{"formula": "K₃Ti₂Br₉", "sg": "P2₁, No. 4", "xc": "r2SCAN+U+rVV10", "electron density-of-states effective mass [m0]": 9.5, "electron effective density of states (Nc) at 300 K [cm^-3]": 7.4e+20, "splitting between the lowest CB and the next like-spin CB [eV]": 0.01, "effective mass of holes [m0]": 16, "hole DOS effective mass [m0]": 10, "effective valence band density of states (300 K) [cm^-3]": 8e+20}
{"formula": "MoMnAlC", "sg": "P3̄m1, No. 164", "xc": "r²SCAN", "closest Mn–C contact distance [Å]": 2.00, "closest Mo–C contact distance [Å]": 2.11, "closest Mn–Al contact distance [Å]": 2.70}
{"formula": "Sr₃Pt₄As₄", "sg": "Immm, No. 71", "xc": "r²SCAN", "mean Sr Bader volume [Å³]": 18.6, "mean Pt Bader volume [Å³]": 25.8, "mean As Bader volume [Å³]": 21.7}
{"formula": "Y₂CuZn₁₆", "sg": "R3m, No. 160", "xc": "r²SCAN", "atomic volume [Å³/atom]": 15.3}
{"formula": "Hg", "sg": "R-3m", "xc": "r²SCAN", "distance between nearest mercury atoms [Å]": 3.03}
{"formula": "VNiGa", "sg": "I4mm", "xc": "r²SCAN", "V 3d partial density of states at the Fermi level per eV per V atom": 0.98, "Ni 3d partial density of states at the Fermi level per eV per Ni atom": 0.84, "Ga 4s partial density of states at the Fermi level per eV per Ga atom": 0.031, "Ga 4p partial density of states at the Fermi level per eV per Ga atom": 0.14}
{"formula": "SrGaS₃", "sg": "P1̄, No. 2", "xc": "r²SCAN", "electric field gradient Vzz at Sr [×10²¹ V/m²]": 3.76, "quadrupole asymmetry parameter for strontium": 0.56, "Sr quadrupolar coupling constant CQ (absolute value) [MHz]": 27.7, "highest Sr NQR frequency [MHz]": 4.50, "electric field gradient Vzz at Ga [×10²¹ V/m²]": -6.87, "quadrupole asymmetry parameter for gallium": 0.68}
{"formula": "PbBAsO5", "sg": "P31", "xc": "r²SCAN", "electric field gradient Vzz at As [×10²¹ V/m²]": 12.2, "quadrupole asymmetry parameter for arsenic": 0.89, "As quadrupolar coupling constant CQ (absolute value) [MHz]": 91.5, "highest As NQR frequency [MHz]": 51.5}